Computed values

gold indium antimonide (Au6In2Sb) (P-3m1) by r²SCAN → ε1 at 633 nm -16, imaginary part of the relative permittivity at 633 nm 17